Calculated properties

With r²SCAN, we obtain for LaAcNi2O6 in R32, No. 155 an atomic volume of 12 Å³ per atom. With r²SCAN, we obtain for AlB2-type VB2 a density ρ of 5.18 g/cm³, a cohesive energy (E_coh) of 6.46 eV/atom and a DOS(EF) of 0.39 per eV per atom. Experimentally, VB2 (P6/mmm) has a density of 5.07 g/cm³ (hexagonal, theoretical density) and a cohesive energy of 438.2 kcal/mol (derived from formation enthalpy at 298 K). With GGA-PBE, we obtain for CoWOF6 in Imm2 a largest atomic magnetic moment of 2.49 μB, a μ0M of 0.00 T and an energy by which FM order is favored over the best competing order of -29 meV per magnetic atom. Calculations on Y2SbAs in I4_1/amd, No. 141 with r2SCAN+rVV10 yield an atomic volume of 27 Å³ per atom. With r²SCAN, we obtain for BaTbAgTe3 in Cmcm, No. 63 a density ρ of 6.62 g/cm³ and an energy relative to the most stable decomposition products of -29 meV atom⁻¹. With r²SCAN, we obtain for ZrNi4Sb in F-43m, No. 216 a net spin moment of 0.2 Bohr magnetons per atom. With HSE, we obtain for LiGeBO3 in P2_1, No. 4 a calculated energy gap of 5.1 eV. With GGA-PBE, we obtain for Mg3Zr2Sb3 in P6_3/mcm, No. 193 a net spin moment of 0.0 Bohr magnetons per atom. Calculations on PtRh2O4 in C2/m, No. 12 with r²SCAN yield a calculated energy gap of 0.0 eV. Calculations on Rb3NaBe2F8 in P-3m1, No. 164 with r²SCAN yield a net spin moment of 0.0 Bohr magnetons per atom. With r2SCAN+U, we obtain for KMn5O10 in P2_1/c, No. 14 a calculated energy gap of 1.2 eV. With r²SCAN, we obtain for V2CrB6 in P6/mmm, No. 191 a density ρ of 5.20 g/cm³, an energy relative to the most stable decomposition products of 6 meV atom⁻¹, a cohesive energy (E_coh) of 6.18 eV/atom and a DOS(EF) of 0.40 per eV per atom.